hafnium oxide (HfO2) (No. 29), Y_Hf-V_O complex, charge +2, spin 1/2, on the O site with 3 Hf at a mean 2.10 Å, about C1 symmetry, nucleus: Hf with 7 O at 2.08 to 2.23 Å, 2.11 Å from the atom with the most spin by r2SCAN on HSE06 geometries (remark: the electron may be partly the host's own; the isotropic part lacks core polarization) => A_iso(¹⁷⁷Hf) -16.2 MHz, dipolar ¹⁷⁷Hf hyperfine coupling constant T (A∥ = a_iso + 2T) -0.40 MHz
fragmentation of surface-bound Ir(CH2CHCH2)(CO)3 into surface-bound Ir(CH2CHCH2)(CO)2 and CO on the (111) face of iridium initially covered by 5.6 CO/nm², slab cell with a surface area of 1.61 nm² by rev-vdW-DF2 (remark: this method missed its lab check on clean surfaces' barriers; the barrier may be far too high, as the path may not begin at the reactant's lowest pose) => transition-state level on the energy profile, with the gas-phase reactant as zero -2.36 eV
HBr adsorbate on a GaAs(100)-(2×2) slab ending in As dimers that each hold one H atom, adsorbed without dissociation, 0.78/nm² by HSE06-D3//r2SCAN+rVV10 (remark: not checked against measurements) => E_ads (negative for stable adsorption) -0.46 eV
uncovered (111) face of rhodium, C atom (bonded to 3 H and Si; one of 2 alike) of intact adsorbed SiMe2Cl2, surface coverage 1.01 nm⁻² by PBEsol ΔSCF on r2SCAN+rVV10 geometries (remark: not checked against measurements; at best metastable, as a reacted form is lower; the hole is probably overscreened in this small cell) => core-level C 1s binding-energy shift (relative to C bonded to 3 H and Si in gaseous SiMe2Cl2, after adding the adsorbate-free surface's work function) -0.82 eV
Ru(0001)-(2×2)-O (hcp hollow, 1/4 ML), band of the umbrella of CH3 bonded to C (mixed with the scissor of CH2 bonded to C and two Ru; 2 modes per cell) at the reacting site after the step ZnEt2 → ZnEt* + Et*, 1.0 nm² per periodic cell by PBEsol (remark: such values missed their lab check in r2SCAN+rVV10; the product may have lower forms) => intensity-weighted harmonic frequency ΣI_iω_i/ΣI_i 1338 1/cm
polar orthorhombic (Pca2_1) ZrO2, Y on 3.12% of cation sites, Gd on 3.12% of cation sites, compensating O vacancies on 1.56% of O sites, at zero stress, one Zr30YGdO63 SQS realization, spatially uniform switching, roles of polar and spacer layers exchanged by HSE06 on r2SCAN+rVV10 geometries (remark: 4f levels left out) => theoretical band gap (at the transition state) 5.09 eV
AlN(10-10) surface with one NH2 on every surface Al atom and one H on every surface N atom, etch step *Al + *NH2 + HCl(g) → *Al-Cl + NH3(g) (HCl turning NH2 into NH3; once the site has reacted with 1 HCl), A_cell = 0.93 nm² by r2SCAN+rVV10 (remark: not checked against measurements; other bonds change too) => energy of the separated products relative to the separated reactants for the best site found -0.20 eV
β-Si3N4(0001) with 6.0 NH2/nm² and 6.0 NH/nm², band of the wag of NH2 bonded to Hf and Si (the 3rd highest in wavenumber of 3 such; one mode per cell) at the reacting site before the step N-HfCl3* + N2H4 → N-HfCl2(NHNH2)* + HCl (earlier: HfCl4 binds at N-H and loses Cl as HCl), 1.5 nm² per periodic cell by r2SCAN+rVV10 (remark: such values missed their lab check in r2SCAN+rVV10; less sure, as it couples to atoms that were held) => ν̃_harm 741 1/cm, harmonic vibrational frequency upon H-to-D isotopic substitution 568 1/cm
alpha-Al2O3 (R-3c), Ni on Al's site, charge 0, spin 1/2, about C1 symmetry, nucleus: O with 3 Al at 1.83 to 1.93 Å and 1 Ni at 1.96 Å, 1.96 Å from the atom with the most spin by r2SCAN on HSE06 geometries => oxygen-17 quadrupole coupling constant (QCC) 2.83 MHz, spin density integrated over the atom's Voronoi cell 0.064 electrons
one Cs atom on free-standing pristine monolayer 1T-PtS2 by RPBE on r2SCAN+rVV10 geometries (remark: the same calculation in r2SCAN+rVV10 missed its lab check) => binding energy at the most stable site, relative to the free atom (positive = bound) 1.77 eV, transition-state energy for penetration relative to the free atom 6.19 eV
loss of one Cl atom from adsorbed AlClI to the surface, forming AlI* and Cl*, on Al-terminated Ni2Al3(10-11) by harmonic transition-state theory on RPBE//rev-vdW-DF2 => log₁₀ of the forward rate constant k_f (s⁻¹) at 200 °C 9.3, log₁₀ of the forward rate constant k_f (s⁻¹) at 300 °C 9.8, log₁₀ of the forward rate constant k_f (s⁻¹) at 400 °C 10.1, log10 of the reverse rate constant in s⁻¹ at 300 °C, per site at unit coverages 5.2
adsorbate-free W2N(001) (tetragonal, β-Mo2N prototype), ordered monolayer of the phosphonic acid C6H7O3P (R-PO(OH)2 → RPO3H* + ½ H2, R = phenyl), molecular coverage 3.64 nm⁻², 2 per periodic cell by r2SCAN+rVV10 on rev-vdW-DF2 geometries (remark: this kind of calculation missed its lab check; such changes were mostly too negative) => work function change upon coating -1.61 eV
OH-terminated α-cristobalite SiO2(101), 4.9 single SiOH/nm², reaction O-V(NMe2)3* → O-V(NMe2)(NMeCH2)* + HNMe2 (hydrogen transfer between ligands; following O-H* + V(NMe2)4 → O-V(NMe2)3* + HNMe2; the grafted V is bonded to one O of the surface), in-plane supercell area 1.63 nm² by r2SCAN+rVV10 (remark: the reference surface isn't in its lowest form) => ZPVE correction to the barrier height, referenced to the path's starting point -0.13 eV
N-site Pb substitutional in a freestanding hexagonal BN sheet by rev-vdW-DF2 (remark: depends on the cell's size; a lower bound, as the guest's own compounds aren't counted; not checked against measurements) => neutral defect formation energy (B-rich, Pb from fcc Pb) 6.05 eV, neutral defect formation energy (N-rich, Pb from fcc Pb) 8.60 eV
a-GaZnO (Ga:Zn = 1:2), Ga atom (bonded to 4 O at 1.83 to 1.85 Å), undefected host, quenched structure no. 7 by LAK on r2SCAN geometries (remark: such values missed their lab check; a learned potential made the glass) => ⁷¹Ga C_Q 4.7 MHz
the reaction Al(acac)* → Al* + acac* on Al/Ru-terminated RuAl(110), acac: acetylacetonate by harmonic transition-state theory on RPBE//rev-vdW-DF2 (remark: a much lower path may exist; DFT didn't follow the whole path) => log₁₀ of the forward rate constant k_f (s⁻¹) at 200 °C -13.1, log₁₀ of the forward rate constant k_f (s⁻¹) at 300 °C -8.9, log₁₀ of the forward rate constant k_f (s⁻¹) at 400 °C -5.9, log10 of the reverse rate constant in s⁻¹ at 300 °C, per site at unit coverages 6.7
a-InGaZnO4 (cooling rate 3 K/ps), Zn atom (neighbours O at 1.97, 2.03 and 2.05 Å; H at 1.62 Å; nearest metal Zn at 2.77 Å; 1.62 Å from the defect) at an O vacancy with one H 2.2 Å away (charge -1; as H on metal; the missing O was bonded to 2 Ga and 1 Zn; the metals nearest to the vacant site are Ga at 1.6 Å, Ga at 1.6 Å, Zn at 2.1 Å, Ga at 3.2 Å and Zn at 3.4 Å) by r2SCAN ΔSCF (remark: not checked against measurements; a learned potential made the glass; metals trap two of the electrons, and in HSE06 such forms are almost never as stable as charge +1; without the cell's charged background, about 0.2 eV higher per unit of positive charge) => zinc 2p core-level binding energy minus its mean value in the film without defects 0.18 eV
zirconia (ZrO2) (No. 137), Zn_Zr center by DD-RSH-CAM (remark: this charge state isn't settled) => Zn displacement from the ideal lattice site, charge state +1 0.25 angstrom, Zn displacement from the ideal lattice site, charge state 0 0.17 angstrom
HF-modified H-Si(111) (originally one H on each top Si, 2.6 HF/nm² added), recoil ejection of Si2HF3 from the surface, COM kick to Si2HF3 along the outward normal, E_recoil = 15.97 eV, 2 Si-Si bonds to slab, group's Si at depth 2.96 Å from topmost atom, A_cell = 1.15 nm², T = 0 K, one run by r2SCAN molecular dynamics => max. displacement in the slab as the Si2HF3 group gets clear 0.65 angstrom
single Mg atom adsorbed on Ta(100) by r2SCAN+rVV10 => minimum adatom–Ta distance in the ground-state adsorption geometry 3.01 angstrom, vertical distance above the outermost atom of the clean surface, at the minimum-energy site 1.84 angstrom, net atomic charge from Bader analysis at the most stable site 0.92 e, abs(μ_spin) on the adatom (Hirshfeld, lowest site) 0.00 μ_B
zinc-blende aluminum phosphide (No. 216), Cl_P center, q = +2 by r2SCAN + T-matrix (remark: not checked against measurements; the defect's scattering is probably a little low; a charged defect's resonance can depend on the cell's size) => lowest resonance frequency in phonon scattering from the phase shifts, including broad resonances 2.5 THz
SiI3OCH3* → SiI2OCH3* + I* on O-precovered, Si-terminated NbSi2(10-12) (11.7 O/nm²), slab cell with a surface area of 1.53 nm² by r2SCAN+rVV10//rev-vdW-DF2 (remark: the same calculation in rev-vdW-DF2 missed its lab check on clean surfaces' barriers; the layer has a lower arrangement that the search missed; the surface itself rearranges; the layer rearranges into a higher form than its reference, and a lower one may exist; may include a further rebuilding of the surface; it binds differently on the clean surface) => TS energy shift, covered minus clean surface, gas-referenced 0.58 eV
molybdenum (Mo) (No. 229), Mn_Mo-O_i pair, 108-site cell, 1.88 Å separation, no common host neighbours, O with 5 Mo neighbours by RPBE on rescaled r2SCAN geometries (remark: not checked against measurements; the functionals find different magnetic states) => binding energy (positive for attraction) 0.797 eV
substitutional Zr on Al sites at the (101)[010] symmetric tilt grain boundary of θ-phase CuAl2, Al substitutional site, 2.5 Å off the boundary plane, 1 solute/0.92 nm² by r2SCAN (remark: not checked against measurements; a lower structure of the clean boundary exists) => E_seg relative to a substitutional site in bulk CuAl2 (negative if bound) -0.07 eV
reaction Pt(CO)* → Pt* + CO* on Si-terminated PtSi(011) (axes b < a < c) precovered with 12.7 Pt per nm², slab cell with a surface area of 1.58 nm² by harmonic transition-state theory on RPBE//rev-vdW-DF2 (remark: the surface itself rearranges; the layer rearranges into a lower form than its reference; the layer has a lower arrangement that the search missed; the barrier may be too high, as the path starts above the reactants' lowest state; counts from the reactant's rearranged layer; the top may be too high, as its layer is in a higher form than the reactant's; the layer is metastable) => log₁₀ of the forward rate constant k_f (s⁻¹) at 200 °C 3.8, log₁₀ of the forward rate constant k_f (s⁻¹) at 300 °C 5.3, log₁₀ of the forward rate constant k_f (s⁻¹) at 400 °C 6.4
O at the Σ11 (113)[1-10] symmetric tilt grain boundary in fcc Al, interstitial impurity, 2.52 impurity atoms per nm² by PBEsol + Landauer transport (remark: the same calculation in r2SCAN missed its lab check on pure metals' clean boundaries; may not be converged) => change in specific resistance relative to the clean grain boundary 0.099 fΩ m², RA 0.389 fΩ m², mean electron reflectance 37.1 %, conductance per area from the Landauer formula 0.9532 ×10¹⁵ S/m²
gas-phase dissociative ionization e⁻ + GaMe(NMe2) → GaMe + NMe2⁺ (rearranged) + 2 e⁻ by r2SCAN-D4//ωB97X-D3(BJ) (remark: not checked against measurements) => 0 K thermochemical threshold energy 7.58 eV
gas-phase reaction Pt(acac)2 + Cl → Pt(CH3C(O)CHC(CH2)O)(acac) + HCl, acac: acetylacetonate by ωB97M-V//ωB97X-D3(BJ) (remark: this method missed its lab check on transition metals' reaction enthalpies) => molar reaction enthalpy Δ_rH at T = 298 K -35.9 kJ mol⁻¹, Gibbs free energy of reaction at 100 °C and 1 bar -47.3 kJ mol⁻¹, Gibbs free energy of reaction at 200 °C and 1 bar -50.8 kJ mol⁻¹, Gibbs free energy of reaction at 300 °C and 1 bar -54.5 kJ mol⁻¹, Gibbs free energy of reaction at 400 °C and 1 bar -58.2 kJ mol⁻¹
a-InGaO (In:Ga = 1:5), O atom (neighbours Ga at 1.84 Å (which has 4 O), Ga at 1.86 Å (4 O), In at 2.15 Å (5 O)), quenched, defect-free, sample ID 6, 1 eV broadening applied, energy calibrant: measured ZnO peak by r2SCAN with half a core hole (remark: such values missed their lab check; a learned potential made the glass) => E_onset (O K-edge, σ = 0.25 Mb) 532.78 eV, centroid energy of the O K-edge absorption spectrum between 528 and 548 eV 538.94 eV, energy position of peak 1 of 2 in the O K-edge X-ray absorption near-edge structure 536.1 eV, O K-edge absorption peak energy (2nd of 2 peaks) 537.9 eV
amorphous InGaZn4O7 with an amorphous Al2O3 overlayer, O vacancy with added F (charge +1; 1.0 Å into the amorphous InGaZn4O7 from the interface; nearest its centre are F at 0.0 Å, In at 2.1 Å and In at 2.1 Å) in a stack by PBEsol on HSE06 geometries (remark: atoms' shifts narrowly missed their lab check; one small model of the interface; includes a wider rearrangement of the stack) => defect-induced In 3d XPS binding energy shift in the initial-state approximation, averaged over 2 atoms located 2.1 Å from the center of the defect 0.33 eV, initial-state O 1s XPS shift produced by the defect at a single atomic site 2.5 Å from its center 0.70 eV, initial-state O 1s BE shift due to the defect for the atom with the lower of 2 distinct values 2.6 Å from its center 0.12 eV, defect-induced ΔE_B(O 1s) (initial state, one atom 2.6 Å from the defect center, higher of 2 distinct values there) 0.77 eV, initial-state O 1s BE shift due to the defect for the atom with the lower of 2 distinct values 2.7 Å from its center -0.02 eV, defect-induced ΔE_B(O 1s) (initial state, one atom 2.7 Å from the defect center, higher of 2 distinct values there) 0.27 eV
InP (P63mc), wurtzite structure, in tension along [0001], other stresses relaxed by r2SCAN => true stress in tension at 1% strain 1.19 GPa, true stress in tension at 2.5% strain 2.93 GPa, true stress in tension at 5% strain 5.68 GPa, true stress in tension at 7.5% strain 8.16 GPa, true stress in tension at 10% strain 10.2 GPa, true stress in tension at 12.5% strain 11.7 GPa
wurtzite GaN alloyed with Gd at 33.3% of the cation sites, ε = 0% (biaxial), (0001) film, Ga32Gd16N48 SQS supercell, collective wurtzite-to-wurtzite inversion via the layered-hexagonal geometry by HSE06 on r2SCAN+rVV10 geometries (remark: not checked against measurements) => activation barrier for ferroelectric switching 352.5 meV per formula unit